Computed values

gaseous Ta(NH2)5, name: pentaamidotantalum / ωB97M-V//ωB97X-D3(BJ) (remark: not checked against measurements) / vertical ionization potential 8.50 eV / adiabatic ionisation energy 7.64 eV / adiabatic electron affinity 0.05 eV / anion vertical detachment energy 0.55 eV
gaseous Sn(hmds), name: (bis(trimethylsilyl)amido)tin / B2GP-PLYP-D3(BJ)//ωB97X-D3(BJ) (remark: not checked against measurements) / vertical ionization potential 6.01 eV / adiabatic ionisation energy 5.66 eV / vertical first electron affinity 0.74 eV / adiabatic electron affinity 1.05 eV / anion vertical detachment energy 1.23 eV
gaseous Hf(vinyl)Cl3, name: trichloro(vinyl)hafnium / B2GP-PLYP-D3(BJ)//ωB97X-D3(BJ) (remark: not checked against measurements) / vertical ionization potential 10.54 eV / adiabatic ionisation energy 9.44 eV / vertical first electron affinity 0.48 eV / adiabatic electron affinity 0.82 eV / anion vertical detachment energy 1.67 eV
gaseous CrO2F, name: fluorodioxochromium / r2SCAN-D4//ωB97X-D3(BJ) (remark: not checked against measurements; the double hybrid and the other functionals disagree) / vertical ionization potential 11.03 eV / adiabatic ionisation energy 10.74 eV / vertical first electron affinity 2.35 eV / adiabatic electron affinity 2.83 eV
gaseous ZnFI, name: fluoroiodozinc / B2GP-PLYP-D3(BJ)//ωB97X-D3(BJ) / vertical ionization potential 10.21 eV
gaseous Zr(OtBu)4, name: tetrakis(tert-butoxo)zirconium / r2SCAN-D4//ωB97X-D3(BJ) (remark: not checked against measurements) / vertical ionization potential 8.09 eV / adiabatic ionisation energy 8.14 eV
gaseous MoCl4(PMe3), name: tetrachloro(trimethylphosphine)molybdenum / B2GP-PLYP-D3(BJ)//ωB97X-D3(BJ) (remark: not checked against measurements) / vertical ionization potential 7.90 eV / adiabatic ionisation energy 7.79 eV / vertical first electron affinity 1.71 eV / adiabatic electron affinity 2.56 eV / anion vertical detachment energy 3.10 eV
gaseous W(O)H, name: hydridooxotungsten / PBE0-D3(BJ)//ωB97X-D3(BJ) (remark: not checked against measurements) / vertical ionization potential 8.43 eV / adiabatic ionisation energy 7.93 eV / vertical first electron affinity 1.28 eV / adiabatic electron affinity 1.30 eV / anion vertical detachment energy 1.32 eV
gaseous NCl2, name: nitrogen dichloride / B2GP-PLYP-D3(BJ)//ωB97X-D3(BJ) (remark: not checked against measurements) / vertical ionization potential 10.16 eV / adiabatic ionisation energy 10.00 eV / vertical first electron affinity 1.59 eV / adiabatic EA (anion relaxes to weakly associated fragments) 2.15 eV / VDE of the anion (dissociated into weakly bound fragments) 4.03 eV
gaseous TaO2I, name: iododioxotantalum / B2GP-PLYP-D3(BJ)//ωB97X-D3(BJ) (remark: not checked against measurements) / vertical ionization potential 10.07 eV / adiabatic ionisation energy 9.75 eV / adiabatic electron affinity 2.68 eV
gaseous AlF, name: aluminium monofluoride / CCSD(T)//ωB97X-D3(BJ) / vertical ionization potential 9.73 eV / adiabatic ionisation energy 9.66 eV
gaseous InF2Br, name: bromodifluoroindium / CCSD(T)//ωB97X-D3(BJ) (remark: not checked against measurements) / vertical ionization potential 11.73 eV / adiabatic ionisation energy 11.06 eV / vertical first electron affinity 1.30 eV / adiabatic electron affinity 2.41 eV / anion vertical detachment energy 3.47 eV
gaseous Rh(SiH3)(CO), name: carbonyl(silyl)rhodium / ωB97M-V//ωB97X-D3(BJ) (remark: not checked against measurements) / vertical ionization potential 8.06 eV / adiabatic ionisation energy 7.61 eV / vertical first electron affinity 0.57 eV / adiabatic electron affinity 1.46 eV / anion vertical detachment energy 2.74 eV
gaseous Co(SiCl3), name: (trichlorosilyl)cobalt / B2GP-PLYP-D3(BJ)//ωB97X-D3(BJ) (remark: not checked against measurements) / vertical ionization potential 8.77 eV / vertical first electron affinity 1.36 eV
gaseous NbOF3, name: trifluorooxoniobium / PBE0-D3(BJ)//ωB97X-D3(BJ) (remark: not checked against measurements) / vertical ionization potential 12.96 eV / adiabatic ionisation energy 12.02 eV / vertical first electron affinity 0.20 eV / adiabatic electron affinity 1.10 eV / anion vertical detachment energy 2.15 eV
gaseous WF2Cl4, name: tetrachlorodifluorotungsten / B2GP-PLYP-D3(BJ)//ωB97X-D3(BJ) (remark: not checked against measurements) / vertical ionization potential 11.40 eV / adiabatic ionisation energy 10.43 eV / vertical first electron affinity 3.79 eV / adiabatic electron affinity 4.04 eV / anion vertical detachment energy 4.19 eV
gaseous La(iPr-fmd)2, name: bis(N,N'-diisopropylformamidinato)lanthanum / B2GP-PLYP-D3(BJ)//ωB97X-D3(BJ) (remark: not checked against measurements) / vertical ionization potential 4.16 eV / adiabatic ionisation energy 3.96 eV / adiabatic electron affinity 0.18 eV / anion vertical detachment energy 0.27 eV
gaseous BCl(NMe2), name: chloro(dimethylamido)boron / r2SCAN-D4//ωB97X-D3(BJ) (remark: not checked against measurements) / vertical ionization potential 7.99 eV / adiabatic ionisation energy 6.55 eV / vertical first electron affinity -0.09 eV / adiabatic electron affinity 0.34 eV / anion vertical detachment energy 0.88 eV
gaseous SiF2(OiPr), name: difluoro(isopropoxo)silicon / ωB97M-V//ωB97X-D3(BJ) (remark: not checked against measurements) / vertical ionization potential 9.06 eV / adiabatic ionisation energy 7.45 eV / vertical first electron affinity 1.26 eV / adiabatic electron affinity 2.20 eV / anion vertical detachment energy 3.04 eV
gaseous Si(SH)3, name: tris(sulfanyl)silicon / ωB97M-V//ωB97X-D3(BJ) (remark: not checked against measurements) / vertical ionization potential 7.66 eV / adiabatic ionisation energy 6.59 eV / vertical first electron affinity 1.47 eV / adiabatic electron affinity 2.36 eV / anion vertical detachment energy 3.16 eV
gaseous Mo(CO)(NO), name: carbonyl(nitrosyl)molybdenum / ωB97M-V//ωB97X-D3(BJ) (remark: not checked against measurements; a ground state's spin is unsure; spin-contaminated) / vertical ionization potential 7.24 eV / adiabatic ionisation energy 6.89 eV
gaseous B(CF3), name: (trifluoromethyl)boron / CCSD(T)//ωB97X-D3(BJ) / vertical ionization potential 10.54 eV / adiabatic ionisation energy 10.29 eV
gaseous In(NMe2), name: (dimethylamido)indium / PBE0-D3(BJ)//ωB97X-D3(BJ) (remark: not checked against measurements) / vertical ionization potential 7.28 eV / adiabatic ionisation energy 6.75 eV / vertical first electron affinity 0.15 eV
gaseous Li(OH), name: hydroxolithium / r2SCAN-D4//ωB97X-D3(BJ) (remark: not checked against measurements) / vertical ionization potential 9.10 eV / adiabatic ionisation energy 8.61 eV / vertical first electron affinity 0.22 eV
gaseous SiF2(NEt2), name: (diethylamido)difluorosilicon / ωB97M-V//ωB97X-D3(BJ) (remark: not checked against measurements) / vertical ionization potential 7.99 eV / adiabatic ionisation energy 6.83 eV / vertical first electron affinity 0.94 eV / adiabatic electron affinity 1.91 eV / anion vertical detachment energy 2.74 eV
gaseous Mn(CO)3, name: tricarbonylmanganese / ωB97M-V//ωB97X-D3(BJ) (remark: not checked against measurements) / vertical ionization potential 6.79 eV / vertical first electron affinity 0.87 eV
gaseous Co(CO)2(NO)(PH3), name: dicarbonyl(nitrosyl)(phosphine)cobalt / r2SCAN-D4//ωB97X-D3(BJ) (remark: not checked against measurements) / vertical ionization potential 8.11 eV / adiabatic ionisation energy 8.03 eV / adiabatic electron affinity 0.96 eV / anion vertical detachment energy 1.60 eV
gaseous CoBr3, name: cobalt tribromide / r2SCAN-D4//ωB97X-D3(BJ) (remark: not checked against measurements) / vertical ionization potential 10.08 eV / adiabatic ionization potential with rearrangement of the cation 10.41 eV / adiabatic electron affinity 3.74 eV
gaseous FeCl(CO)3, name: tricarbonylchloroiron / ωB97M-V//ωB97X-D3(BJ) (remark: not checked against measurements; a ground state's spin is unsure) / vertical ionization potential 8.44 eV / adiabatic electron affinity 2.50 eV
gaseous SiBr2, name: dibromosilylene / CCSD(T)//ωB97X-D3(BJ) / vertical ionization potential 9.67 eV / adiabatic ionisation energy 9.26 eV
gaseous Mo(NH2)2, name: diamidomolybdenum / r2SCAN-D4//ωB97X-D3(BJ) (remark: not checked against measurements) / vertical ionization potential 7.23 eV / adiabatic ionisation energy 6.78 eV / vertical first electron affinity 0.21 eV / adiabatic electron affinity 0.26 eV / anion vertical detachment energy 0.24 eV
gaseous Sn(OMe)3, name: trimethoxotin / B2GP-PLYP-D3(BJ)//ωB97X-D3(BJ) (remark: not checked against measurements) / vertical ionization potential 8.30 eV / adiabatic ionisation energy 7.53 eV / vertical first electron affinity 2.28 eV / adiabatic electron affinity 3.08 eV / anion vertical detachment energy 3.72 eV